* ZrCo2 (space group Fd-3m), Mo substituting for Co, 6.25% Mo: PBEsol D(E) averaged from about 0.4 eV below to about 0.4 eV above E_F 1.233 states/eV per atom
* FeCo4Ni3 (space group P3m1): PBEsol D(E) averaged from about 0.4 eV below to about 0.4 eV above E_F 1.204 states/eV per atom, spin polarization near E_F -51.36 %, maximum site-projected spin moment 2.136 Bohr magnetons